{"formula": "VCo₂Pt", "sg": "#123", "xc": "r2SCAN", "remark": "doubtful", "volume [Å³ per atom]": 12.4}
{"formula": "C₆H₁₀Cl₄N₄Pd", "sg": "#2", "xc": "r²SCAN+rVV10", "volume [Å³ per atom]": 12.1}
{"formula": "CoNiAl", "sg": "#156", "xc": "PET-OMat-S (machine-learned potential)", "volume [Å³ per atom]": 12.1}
{"formula": "MgHgTe2", "sg": "Aem2", "xc": "PBEsol", "volume [Å³ per atom]": 33.9}